According to DFT (r2SCAN), rhombohedral Zn3In2Se6 [R3] has a calculated band gap of 1.40 eV.